First-principles data

crystal  symmetry  system  functional  remark  result
La<sub>2</sub>NbAsO<sub>8</sub>  I-4m2, no. 119  (100) plane strained biaxially by -1%  GGA-PBEsol  -  lowest optical phonon frequency at Γ (imaginary shown as negative) 65.11 cm^-1; mean electronic dielectric constant ε<sub>∞</sub> 3.874; long-wavelength refractive index n<sub>∞</sub> averaged over polarisation directions 1.968
C<sub>2</sub>INO  P-1, no. 2  -  r²SCAN+D3(BJ)  -  lowest optical phonon frequency at Γ (imaginary shown as negative) 32.02 cm^-1
Hg<sub>2</sub>Cd<sub>4</sub>S<sub>3</sub>Se<sub>3</sub>  P3m1, no. 156  -  SOGGA  -  lowest optical phonon frequency at Γ (imaginary shown as negative) 18.85 cm^-1
Ta<sub>2</sub>AlC  R-3m, no. 166  -  HSE  -  lowest optical phonon frequency at Γ (imaginary shown as negative) 117.0 cm^-1
ZnAl<sub>2</sub>O<sub>4</sub> spinel  -  -  rigid-ion Morse (force field)  -  lowest optical phonon frequency at Γ (imaginary shown as negative) 192.4 cm^-1
RbLiHfF6  P312  -  r²SCAN  -  lowest optical phonon frequency at Γ (imaginary shown as negative) 62.54 cm^-1; mean electronic dielectric constant ε<sub>∞</sub> 1.927; long-wavelength refractive index n<sub>∞</sub> averaged over polarisation directions 1.388; Δn (n<sub>e</sub> − n<sub>o</sub>) -0.016
NaAgCdPbO<sub>4</sub>  I-4, no. 82  -  GGA-PBEsol  -  lowest optical phonon frequency at Γ (imaginary shown as negative) 32.00 cm^-1
FeIr7  Fm-3m  at 20 GPa  HSE  not the ground state  lowest optical phonon frequency at Γ (imaginary shown as negative) 108.0 cm^-1
Mo<sub>2</sub>CoB<sub>2</sub>  Immm, no. 71  -  HSE  -  lowest optical phonon frequency at Γ (imaginary shown as negative) 214.0 cm^-1
Ir<sub>2</sub>PdMg<sub>3</sub>  Cmmm, no. 65  -  GGA-PBEsol  -  lowest optical phonon frequency at Γ (imaginary shown as negative) 54.11 cm^-1
Br<sub>3</sub>F  Cmc2<sub>1</sub>, no. 36  -  rVV10  -  lowest optical phonon frequency at Γ (imaginary shown as negative) 11.37 cm^-1
CuHg<sub>2</sub>InSe<sub>4</sub>  I-42m, no. 121  -  BLYP+D3(BJ)  -  lowest optical phonon frequency at Γ (imaginary shown as negative) 17.05 cm^-1
In2SSeTe  Cm  -  r²SCAN  -  lowest optical phonon frequency at Γ (imaginary shown as negative) 34.47 cm^-1; average lattice thermal conductivity at 300 K 2.545 W m-1 K-1; direction-averaged lattice contribution to the thermal conductivity at 300 K with every element isotopically pure 2.567 W m-1 K-1
NaScMnCl<sub>6</sub>  P312, no. 149  -  GGA-PBEsol  -  lowest optical phonon frequency at Γ (imaginary shown as negative) 66.61 cm^-1
RuCoAl  Cmcm  +0.8% biaxial strain in the (001) plane  PET-OMat-S (machine-learned potential)  -  lowest optical phonon frequency at Γ (imaginary shown as negative) 24.88 cm^-1
TiCrN  P4/nmm  -  PET-OMat-S (machine-learned potential)  -  lowest optical phonon frequency at Γ (imaginary shown as negative) 177.2 cm^-1
Ni2AuSn2  P3m1  at 6 GPa  GGA-PBEsol  -  lowest optical phonon frequency at Γ (imaginary shown as negative) 76.91 cm^-1
Mg<sub>3</sub>Zn<sub>4</sub>O<sub>7</sub>  R3m, no. 160  (0001) plane strained biaxially by +3%  GGA-PBEsol  -  lowest optical phonon frequency at Γ (imaginary shown as negative) 49.25 cm^-1
Cu<sub>2</sub>Al<sub>2</sub>SeS<sub>3</sub>  C2, no. 5  -  HSE  -  lowest optical phonon frequency at Γ (imaginary shown as negative) 73.20 cm^-1
BaN6  Fddd  on the lattice of CaN6  r²SCAN  -  lowest optical phonon frequency at Γ (imaginary shown as negative) -138.9 cm^-1; mean electronic dielectric constant ε<sub>∞</sub> 3.512; long-wavelength refractive index n<sub>∞</sub> averaged over polarisation directions 1.874
ZrMoN  P4/nmm, no. 129  -  PET-MAD-S 1.6 (machine-learned potential)  -  lowest optical phonon frequency at Γ (imaginary shown as negative) 131.6 cm^-1
MgYNi<sub>2</sub>Bi<sub>2</sub>  P-3m1, no. 164  -  PET-OMat-S (machine-learned potential)  -  lowest optical phonon frequency at Γ (imaginary shown as negative) 55.33 cm^-1
NbInGa  Cmcm, no. 63  -  PET-OMAD-S (machine-learned potential)  -  lowest optical phonon frequency at Γ (imaginary shown as negative) 73.80 cm^-1
Y<sub>3</sub>SiC  Pm-3m, no. 221  -  BEEF-vdW  -  lowest optical phonon frequency at Γ (imaginary shown as negative) 122.9 cm^-1